Simulation summary

At the a collision-limit estimate on CCSD(T)//PBE0-D3(BJ) level, the gas-phase reaction CrBr4 → CrBr3 + Br (remark: not checked against measurements; the program warned about an electronic state) shows an upper limit of log10 k∞ (k∞ in s⁻¹) at 200 °C of -7.2, an upper limit of log10 k∞ (k∞ in s⁻¹) at 300 °C of -2.9 and an upper limit of log10 k∞ (k∞ in s⁻¹) at 400 °C of 0.1. At the a collision-limit estimate on ωB97M-V//PBE0-D3(BJ) level, the gas-phase reaction SnH2(CO) → SnH2 + CO (remark: not checked against measurements) shows an upper limit of log10 k∞ (k∞ in s⁻¹) at 200 °C of 12.0, an upper limit of log10 k∞ (k∞ in s⁻¹) at 300 °C of 12.7 and an upper limit of log10 k∞ (k∞ in s⁻¹) at 400 °C of 13.1. At the a collision-limit estimate on ωB97M-V//PBE0-D3(BJ) level, the gas-phase reaction MoO2(NH2)2 → MoO2(NH2) + NH2 (remark: not checked against measurements) shows an upper limit of log10 k∞ (k∞ in s⁻¹) at 200 °C of -21.5, an upper limit of log10 k∞ (k∞ in s⁻¹) at 300 °C of -14.6 and an upper limit of log10 k∞ (k∞ in s⁻¹) at 400 °C of -9.7. At the a collision-limit estimate on ωB97M(2)//PBE0-D3(BJ) level, the gas-phase reaction RuO2 → RuO + O (remark: not checked against measurements; far from the other functionals; spin-orbit coupling is treated only roughly) shows an upper limit of log10 k∞ (k∞ in s⁻¹) at 200 °C of -45.8, an upper limit of log10 k∞ (k∞ in s⁻¹) at 300 °C of -34.8 and an upper limit of log10 k∞ (k∞ in s⁻¹) at 400 °C of -27.1.